Simulation summary

Q: What does r2SCAN+U give for a neutral O vacancy in W4Sn4O17 (P1) (O-rich)?
A: The formation energy is 1.75 eV.

Task: estimate the r2SCAN+rVV10 result for a neutral Ge vacancy in RuGe20Te2 (P-3m1) (Ge-rich).
Answer: formation energy 1.46 eV

Q: What does r2SCAN+rVV10 give for a neutral Ag vacancy in Cd2AgTlS4 (P222_1) (Ag-rich)?
A: The formation energy is 1.14 eV.

Q: What does r2SCAN give for a neutral Co vacancy in Ir2CoTa (P4/mmm) (Co-rich)?
A: The formation energy is 2.35 eV.

Task: estimate the r2SCAN+rVV10 result for a neutral Ag vacancy in Cd2AgTlSe4 (Pmn2_1) (Ag-rich).
Answer: formation energy 0.93 eV

Q: What does r2SCAN give for a neutral Ni vacancy in Ga2Ni (Pmm2) (Ni-rich)?
A: The formation energy is 0.59 eV.

Task: estimate the r2SCAN result for a neutral O vacancy in LiAlSn2(BO3)4 (R-3) (O-rich).
Answer: formation energy 4.45 eV

Task: estimate the r2SCAN result for a neutral Si vacancy in SiCH2 (P3m1) (Si-rich).
Answer: formation energy 4.62 eV

Task: estimate the r2SCAN result for a neutral Ti vacancy in Zr3Ti6SbO20 (P2) (Ti-rich).
Answer: formation energy 7.00 eV

Task: estimate the r2SCAN result for a neutral O vacancy in WSc2O6 (P321) (O-rich).
Answer: formation energy 6.16 eV

Task: estimate the r2SCAN result for a neutral Mg vacancy in Pd6Mg2B (P-62m) (Mg-rich).
Answer: formation energy 2.18 eV

Task: estimate the r2SCAN result for a neutral O vacancy in BaZn2As2O8 (R-3) (O-rich).
Answer: formation energy 2.22 eV